DFT results

formula; symmetry; method; remark; average electron effective mass [mₑ]
Be5CdTe6; P31m, no. 157; PBEsol+D3(BJ)+U+SOC; doubtful; 0.67
CdO2PSe; C2/m, no. 12; rVV10; -; 0.29
GaMgS4Sc; Imma, no. 74; DFT (PBEsol); -; 0.18
AlAsSeZn; R3m, no. 160; PBEsol+D3(BJ); -; 0.12
Ge2HfO8Pb; Cmmm, no. 65; r2SCAN meta-GGA; -; 0.27
Rb4BeP2; R-3m; r2SCAN meta-GGA; -; 0.32
CuGa3P2S2; P-4m2; DFT (PBEsol); -; 0.12
O4SbSc; Cmmm, no. 65; r2SCAN meta-GGA; -; 0.36